DFT results

BaSrTi2O6 (Fm-3m), (001) in-plane biaxial strain of +1.2%
functional: GGA-PBE
electron effective mass: 0.59 electron masses

Ba2SrTi3O9 (Cm), (001) in-plane biaxial strain of +1%
functional: r²SCAN
electron effective mass: 1.00 electron masses

beta-SrCN2
functional: GGA-PBEsol
electron effective mass: 0.58 electron masses

Mg5SSe3Te (Imm2)
functional: r²SCAN
electron effective mass: 0.25 electron masses

M'-type YTaO4, at a pressure of 10 GPa
functional: MS2
electron effective mass: 1.76 electron masses

Cd4SiS6 (Cc)
functional: GGA-PBEsol
electron effective mass: 0.18 electron masses

WMoS2Se2 (P-6m2), +1.5% uniaxial strain along [1-100], other dimensions held
functional: PBE+D3(BJ)
electron effective mass: 0.42 electron masses

AuLi5Cl6 (R3)
functional: GGA-PBE
electron effective mass: 0.60 electron masses